Computed values

Au_4 on α-cristobalite SiO2(101) with 4.9 F/nm², lowest-energy structure found, unreacted with the surface / DFT-PBEsol (remark: the same calculation in r2SCAN+rVV10 missed its lab check) / energy gain per atom on clustering of isolated adatoms (positive if clustering is favourable) 1.75 eV / reaction energy for cluster(N) → cluster(N−1) + isolated adatom, all adsorbed 2.83 eV / energy per atom above the bulk-metal reference 1.88 eV / cohesive energy per atom of the adsorbed cluster, including its bonding to the surface, vs. free atoms (positive = bound) 1.86 eV / reaction energy for dissociation into adsorbed fragments of 2 and 2 atoms 1.44 eV
2-atom Ni cluster on hydroxylated α-Al2O3(0001), with 15.3 bridging OH per nm², lowest-energy structure found, unreacted with the surface / rev-vdW-DF2 (remark: the same calculation in r2SCAN+rVV10 missed its lab check) / energy gain per atom on clustering of isolated adatoms (positive if clustering is favourable) 0.79 eV / reaction energy for cluster(N) → cluster(N−1) + isolated adatom, all adsorbed 1.57 eV / energy per atom above the bulk-metal reference 2.78 eV
Ag5/Cu(111), lowest-energy structure found, unreacted with the surface / DFT-PBEsol (remark: the same calculation in r2SCAN+rVV10 missed its lab check) / energy gain per atom on clustering of isolated adatoms (positive if clustering is favourable) 0.20 eV / reaction energy for cluster(N) → cluster(N−1) + isolated adatom, all adsorbed 0.37 eV / energy per atom above the bulk-metal reference 0.26 eV / cohesive energy per atom of the adsorbed cluster, including its bonding to the surface, vs. free atoms (positive = bound) 2.83 eV / reaction energy for dissociation into adsorbed fragments of 3 and 2 atoms 0.56 eV
Cu_3 on clean Si(100)-p(2×2) with buckled dimers, lowest-energy structure found, unreacted with the surface / r2SCAN+rVV10 (remark: this method missed its lab check) / energy gain per atom on clustering of isolated adatoms (positive if clustering is favourable) 0.21 eV / energy per atom above the bulk-metal reference 0.49 eV / cohesive energy per atom of the adsorbed cluster, including its bonding to the surface, vs. free atoms (positive = bound) 3.65 eV
Nb6/W(110), lowest-energy structure found, unreacted with the surface / r2SCAN+rVV10 (remark: this method missed its lab check) / energy gain per atom on clustering of isolated adatoms (positive if clustering is favourable) 0.49 eV / reaction energy for cluster(N) → cluster(N−1) + isolated adatom, all adsorbed 0.86 eV / energy per atom above the bulk-metal reference -0.06 eV / cohesive energy per atom of the adsorbed cluster, including its bonding to the surface, vs. free atoms (positive = bound) 6.82 eV / reaction energy for dissociation into adsorbed fragments of 4 and 2 atoms 0.90 eV / reaction energy for dissociation into adsorbed fragments of 3 and 3 atoms 0.88 eV
3-atom Sn cluster on clean W2N(001) in the tetragonal β-Mo2N structure type, lowest-energy structure found, unreacted with the surface / r2SCAN+rVV10 (remark: this method missed its lab check; the slab's magnetism may be an artefact; the surface is metastable, as it has a lower form) / energy gain per atom on clustering of isolated adatoms (positive if clustering is favourable) -0.35 eV / reaction energy for cluster(N) → cluster(N−1) + isolated adatom, all adsorbed 0.01 eV / cohesive energy per atom of the adsorbed cluster, including its bonding to the surface, vs. free atoms (positive = bound) 4.59 eV
Sn2/Mo(110), lowest-energy structure found, unreacted with the surface / RPBE (remark: the same calculation in r2SCAN+rVV10 missed its lab check) / energy gain per atom on clustering of isolated adatoms (positive if clustering is favourable) 0.08 eV / reaction energy for cluster(N) → cluster(N−1) + isolated adatom, all adsorbed 0.15 eV / cohesive energy per atom of the adsorbed cluster, including its bonding to the surface, vs. free atoms (positive = bound) 3.94 eV
a 5-atom Rh cluster on graphene, lowest form found, unreacted with the surface / rev-vdW-DF2 (remark: the same calculation in r2SCAN+rVV10 missed its lab check) / energy gain per atom on clustering of isolated adatoms (positive if clustering is favourable) 1.58 eV / reaction energy for cluster(N) → cluster(N−1) + isolated adatom, all adsorbed 2.33 eV / energy per atom above the bulk-metal reference 2.64 eV / cohesive energy per atom of the adsorbed cluster, including its bonding to the surface, vs. free atoms (positive = bound) 3.47 eV / reaction energy for dissociation into adsorbed fragments of 3 and 2 atoms 3.52 eV
gold cluster (n = 3) on a monolayer WSe2 support, lowest-energy structure found, unreacted with the surface / DFT-PBEsol (remark: the same calculation in r2SCAN+rVV10 missed its lab check) / energy gain per atom on clustering of isolated adatoms (positive if clustering is favourable) 1.00 eV / reaction energy for cluster(N) → cluster(N−1) + isolated adatom, all adsorbed 1.11 eV / energy per atom above the bulk-metal reference 1.72 eV / cohesive energy per atom of the adsorbed cluster, including its bonding to the surface, vs. free atoms (positive = bound) 2.01 eV
Sb4/Ta(110), lowest-energy structure found, unreacted with the surface / r2SCAN+rVV10 (remark: this method missed its lab check; a much lower form may have been missed) / energy gain per atom on clustering of isolated adatoms (positive if clustering is favourable) -0.02 eV / reaction energy for cluster(N) → cluster(N−1) + isolated adatom, all adsorbed -0.04 eV / cohesive energy per atom of the adsorbed cluster, including its bonding to the surface, vs. free atoms (positive = bound) 4.71 eV / reaction energy for dissociation into adsorbed fragments of 2 and 2 atoms -0.01 eV
4-atom manganese nucleus on clean TiN(111) (Ti-terminated), lowest-energy structure found, unreacted with the surface / r2SCAN+rVV10 (remark: this method missed its lab check; the slab's magnetism may be an artefact) / energy gain per atom on clustering of isolated adatoms (positive if clustering is favourable) 0.31 eV / reaction energy for cluster(N) → cluster(N−1) + isolated adatom, all adsorbed 0.38 eV / cohesive energy per atom of the adsorbed cluster, including its bonding to the surface, vs. free atoms (positive = bound) 3.36 eV / reaction energy for dissociation into adsorbed fragments of 2 and 2 atoms 1.35 eV
a 2-atom Mo cluster on chlorinated monoclinic HfO2(-111), with 2.3 terminal Cl and 6.9 bridging Cl per nm², lowest form found, including any reaction with the surface / rev-vdW-DF2 (remark: the same calculation in r2SCAN+rVV10 missed its lab check; may include a change of the surface itself; it reacts with the surface, and a lower structure may well be missing) / energy gain per atom on clustering of isolated adatoms (positive if clustering is favourable) 1.38 eV / energy per atom above the bulk-metal reference 2.95 eV / cohesive energy per atom of the adsorbed cluster, including its bonding to the surface, vs. free atoms (positive = bound) 3.81 eV
a 5-atom Mo cluster on bare θ-TaN(0001), ending in Ta, lowest form found, unreacted with the surface / r2SCAN+rVV10 (remark: this method missed its lab check; the program warned about an electronic state; the slab's magnetism may be an artefact) / energy gain per atom on clustering of isolated adatoms (positive if clustering is favourable) 0.38 eV / reaction energy for cluster(N) → cluster(N−1) + isolated adatom, all adsorbed 0.19 eV / energy per atom above the bulk-metal reference 0.63 eV / cohesive energy per atom of the adsorbed cluster, including its bonding to the surface, vs. free atoms (positive = bound) 5.36 eV / reaction energy for dissociation into adsorbed fragments of 3 and 2 atoms 0.21 eV
a 2-atom Mo cluster on bare GaAs(110), lowest form found, including any reaction with the surface / DFT-PBEsol (remark: the same calculation in r2SCAN+rVV10 missed its lab check; it reacts with the surface, and a lower structure may well be missing) / energy gain per atom on clustering of isolated adatoms (positive if clustering is favourable) 0.96 eV / energy per atom above the bulk-metal reference 2.35 eV / cohesive energy per atom of the adsorbed cluster, including its bonding to the surface, vs. free atoms (positive = bound) 4.77 eV
clean TiC(100) surface with an adsorbed Ru_4 cluster, lowest-energy structure found, unreacted with the surface / RPBE (remark: the same calculation in r2SCAN+rVV10 missed its lab check; a much lower form may have been missed) / energy gain per atom on clustering of isolated adatoms (positive if clustering is favourable) 0.97 eV / energy per atom above the bulk-metal reference 1.25 eV / cohesive energy per atom of the adsorbed cluster, including its bonding to the surface, vs. free atoms (positive = bound) 4.73 eV
Au4/Rh(111), lowest-energy structure found, unreacted with the surface / RPBE (remark: the same calculation in r2SCAN+rVV10 missed its lab check; a larger cell may hold a lower, longer shape) / energy gain per atom on clustering of isolated adatoms (positive if clustering is favourable) 0.07 eV / reaction energy for cluster(N) → cluster(N−1) + isolated adatom, all adsorbed 0.02 eV / energy per atom above the bulk-metal reference -0.06 eV / cohesive energy per atom of the adsorbed cluster, including its bonding to the surface, vs. free atoms (positive = bound) 2.52 eV / reaction energy for dissociation into adsorbed fragments of 2 and 2 atoms 0.15 eV